formula; symmetry; theory; result
C15H14N4O6; P-1; r²SCAN+SOC; "spin splitting of the valence band 0.00 meV; valence-band spin-splitting coefficient α 0.00 eV Å; conduction band spin-splitting energy 0.00 meV; coefficient α of the linear-in-k spin splitting in the conduction band 0.00 eV Å"
CH3NH3SnCl3; Pm; r²SCAN+SOC; "spin splitting of the valence band 26 meV; valence-band spin-splitting coefficient α 0.46 eV Å; conduction band spin-splitting energy 240 meV; coefficient α of the linear-in-k spin splitting in the conduction band 1.6 eV Å"
ICl; P21/c; r²SCAN+SOC; "spin splitting of the valence band 0.00 meV; valence-band spin-splitting coefficient α 0.00 eV Å; conduction band spin-splitting energy 0.00 meV; coefficient α of the linear-in-k spin splitting in the conduction band 0.00 eV Å"
Cs4B2S5; Cm; r²SCAN+SOC; "spin splitting of the valence band 5 meV; conduction band spin-splitting energy 0.00 meV"
ScH2Cl3; P6_3/mmc; r²SCAN+SOC; "spin splitting of the valence band 0.00 meV; valence-band spin-splitting coefficient α 0.00 eV Å; conduction band spin-splitting energy 0.00 meV; coefficient α of the linear-in-k spin splitting in the conduction band 0.00 eV Å"
C5H10N2O7P2; P-1; r²SCAN+SOC; "spin splitting of the valence band 0.00 meV; valence-band spin-splitting coefficient α 0.00 eV Å; conduction band spin-splitting energy 0.00 meV; coefficient α of the linear-in-k spin splitting in the conduction band 0.00 eV Å"
AgTeO5N; Pbcn; r²SCAN+SOC; "spin splitting of the valence band 0.00 meV; valence-band spin-splitting coefficient α 0.00 eV Å; conduction band spin-splitting energy 0.00 meV; coefficient α of the linear-in-k spin splitting in the conduction band 0.00 eV Å"
InPbKCl6; P-31c; r²SCAN+SOC; "spin splitting of the valence band 0.00 meV; valence-band spin-splitting coefficient α 0.00 eV Å; conduction band spin-splitting energy 0.00 meV; coefficient α of the linear-in-k spin splitting in the conduction band 0.00 eV Å"
C4H4F3LiO6S; P21/c; r²SCAN+SOC; "spin splitting of the valence band 0.00 meV; valence-band spin-splitting coefficient α 0.00 eV Å; conduction band spin-splitting energy 0.00 meV; coefficient α of the linear-in-k spin splitting in the conduction band 0.00 eV Å"
Si3H; R-3m; r²SCAN+SOC; "spin splitting of the valence band 0.00 meV; valence-band spin-splitting coefficient α 0.00 eV Å; conduction band spin-splitting energy 0.00 meV; coefficient α of the linear-in-k spin splitting in the conduction band 0.00 eV Å"
ScKTeSe; R3m; r²SCAN+SOC; "spin splitting of the valence band 0.00 meV; conduction band spin-splitting energy 0.00 meV"
C7H10ClN; Pca2_1; r²SCAN+SOC; "spin splitting of the valence band 1 meV; conduction band spin-splitting energy 0.00 meV"